DFT results

MoRu3Al2 (P4/mmm), (110) surface, 8.4 Å film; DFT (r2SCAN); work function 4.76 eV
langasite-type La3Ga5SnO14; hybrid DFT (HSE06); computed band gap 5.20 eV [experimental value: band gap 4.6 eV (langasite family)]
zirconium(IV) sulfide (No. 166), nanosheet, 1-layer; r2SCAN+D3(BJ); hole mass (harmonic mean over directions) 0.281 m_e
Cr1 Ta4 W1 (No. 123); DFT-PBEsol; density of states within about 0.2 eV of the Fermi level 1.036 states/eV per atom
Ag2 Ge1 Hg1 S3 Te1(0 1 0) surface (No. 8), 4.0 Å thick; mBEEF (remark: doubtful: it includes the strain energy of another functional's geometry); surface energy 0.26 J/m²
Mg3Zn3Ga2 (Cmcm), (110) surface, 7.7 Å film; PET-OMAD-S (machine-learned potential) (remark: doubtful: the cell, or its vacuum, may be too small for this result); surface energy 0.71 J/m²
ordered Ba0.5Ca0.5RhGe (No. 99), neutral vacant Rh site (Vac_Rh), 24-atom cell, chemical potentials of the pure elements; optB88-vdW; formation energy 1.51 eV
LaAu2ZnGa (I-4m2), (100) surface, 4.3 Å film; DFT (r2SCAN); mean distance to the nearest neighbour 2.704 Å; distance between the film's outermost nuclei 2.620 Å; shortest distance between two atoms 2.585 Å